Simulation summary

Crystal & Symmetry & Case & Theory & Remark & Result \\
\hline
Mo3Te2Se2S2 & P3m1 & holes & r2SCAN + SOC & The undoped crystal's own electrons and holes change the coefficient by 10 μV/K or more up to 10²⁰ per cm³ at 300 K, up to 10²¹ at 600 K and up to 10²¹ at 900 K, and the second set's often at heavier doping and lower temperature too. Those values hang on the overlap, and on giving electrons and holes the same relaxation time. r2SCAN can close a real gap. HSE06 gives these bands no gap & Seebeck coefficient at 900 K and a carrier concentration of 1e+18 cm⁻³ 0 uV/K; Seebeck coefficient at 900 K and a carrier concentration of 1e+19 cm⁻³ 1 uV/K; Seebeck coefficient at 900 K and a carrier concentration of 1e+20 cm⁻³ 15 uV/K; Seebeck coefficient at 900 K and a carrier concentration of 1e+21 cm⁻³ 60 uV/K \\
Mg3WN4 (magnesium tungsten nitride) & Pmn21 & - & r2SCAN meta-GGA & - & average on-site harmonic force constant for magnesium 165 N/m; average on-site harmonic force constant for tungsten 826 N/m; average on-site harmonic force constant for nitrogen 294 N/m \\
TlDyTe2 & R-3m & electrons & r2SCAN + SOC & The undoped crystal's own electrons and holes change the coefficient by 10 μV/K or more up to 10¹⁸ per cm³ at 600 K and up to 10¹⁹ at 900 K, and the second set's often at heavier doping and lower temperature too. Those values hang on the gap, and on giving electrons and holes the same relaxation time. r2SCAN usually makes a gap too narrow. In the DFT code and without spin-orbit coupling, HSE06 gives these bands a gap of 0.95 eV & maximum PF/τ at room temperature 29 ×10¹⁰ W/(m K² s); maximum PF/τ at 600 K 55 ×10¹⁰ W/(m K² s); maximum PF/τ at 900 K 74 ×10¹⁰ W/(m K² s) \\
MnGaSe3 & Pnma & at 600 K & r2SCAN meta-GGA & metallic, and in good metals electrons carry most of the heat; the lattice part leaves out scattering by electrons, so may be too high & grain-interior phonon thermal conductivity parallel to a at 100 nm grain size 0.53 W m⁻¹ K⁻¹; phonon thermal conductivity in the b direction inside one 100 nm grain 1.7 W m⁻¹ K⁻¹; lattice thermal conductivity κL of an individual 100 nm crystallite along the c axis 0.45 W m⁻¹ K⁻¹ \\
SrInAlTe4 (strontium indium aluminum telluride) & P4/nbm & - & r2SCAN+rVV10 & - & formation energy from the elements -1.0 eV per atom \\
monoclinic Pt3Si & - & - & r2SCAN + SOC & The undoped crystal's own electrons and holes change the coefficient by 10 μV/K or more up to 10²¹ per cm³ at 300 K, up to 10²¹ at 600 K and up to 10²¹ at 900 K, and the second set's often at heavier doping and lower temperature too. Those values hang on the overlap, and on giving electrons and holes the same relaxation time & intrinsic Seebeck coefficient along the direction of highest electrical conductivity at room temperature 0 uV/K; intrinsic Seebeck coefficient along the direction of highest electrical conductivity at 600 K 0 uV/K; intrinsic Seebeck coefficient along the direction of highest electrical conductivity at 900 K -7 uV/K; Seebeck coefficient α without doping (second most conductive axis, T = 300 K) 10 uV/K; Seebeck coefficient α without doping (second most conductive axis, T = 600 K) 18 uV/K; Seebeck coefficient α without doping (second most conductive axis, T = 900 K) 17 uV/K \\
Re3Ba5O15Cl & P63cm & - & r2SCAN meta-GGA & - & largest squared electromechanical coupling factor for thickness-shear vibration 2.1 %; maximum effective transverse piezoelectric coefficient e31,f 0.31 C m⁻²; largest piezoelectric energy harvesting (PEH) figure of merit 0.98 GPa \\
Bi4BaO6Br2 & I4/mmm & electrons as charge carriers & r2SCAN + SOC & The undoped crystal's own electrons and holes change the coefficient by 10 μV/K or more up to 10²⁰ per cm³ at 300 K, up to 10²⁰ at 600 K and up to 10²⁰ at 900 K, and the second set's often at heavier doping and lower temperature too. Those values hang on the overlap, and on giving electrons and holes the same relaxation time. r2SCAN can close a real gap. HSE06 gives these bands a gap of 0.05 eV & Seebeck coefficient at 600 K and a carrier concentration of 1e+18 cm⁻³ -9 uV/K; Seebeck coefficient at 600 K and a carrier concentration of 1e+19 cm⁻³ -9 uV/K; Seebeck coefficient at 600 K and a carrier concentration of 1e+20 cm⁻³ -12 uV/K; Seebeck coefficient at 600 K and a carrier concentration of 1e+21 cm⁻³ -23 uV/K \\